DFT results

DFT-LDA gives TaRuSi (Pnma) (remark: doubtful: it includes the strain energy of another functional's geometry) a ΔHf of -0.7 eV/atom.